Calculated properties

- BiIn3S2SeTe3 [Imm2]: GGA-PBEsol (remark: doubtful: the cell and its end members may not have kept one structure) alloy formation enthalpy from the Imm2 parent compounds In4S2SeTe3 and Bi4S2SeTe3 -0.475 meV atom⁻¹
- Bi3InS2SeTe3 [Imm2]: MACE-MPA-0 (machine-learned potential) (remark: doubtful: the cell and its end members may not have kept one structure) alloy formation enthalpy from the Imm2 parent compounds In4S2SeTe3 and Bi4S2SeTe3 8.524 meV atom⁻¹